First-principles data

r²SCAN gives O8P2PdSr in C2/c an energy separation ΔE to the next valence band of 0.12 eV. r²SCAN+rVV10 gives AmK4P2S8 in Ibam a mean Bader basin volume V_Bader of K of 21.3 Å³, a mean Bader basin volume V_Bader of Am of 22.7 Å³, a mean Bader basin volume V_Bader of P of 10.0 Å³ and a mean Bader basin volume V_Bader of S of 31.3 Å³.